DFT results

We ran PET-MAD-S 1.6 (machine-learned potential) on In4PAsSb2 in R3m (remark: without LO-TO splitting) and found that its maximum zone-center phonon frequency (no LO-TO splitting) is 302 cm-1.